Calculated properties

r2SCAN with HSE06 band edges run on Mo3Si on O-terminated diamond(111) (remark: this method failed its lab check) finished: electron barrier = 3.40 eV, hole barrier = 1.90 eV
r2SCAN+rVV10 with HSE06 band edges run on Ni(111) on top of Y2SiO5(001) (X2 oxyorthosilicate type) finished: electron barrier = 3.48 eV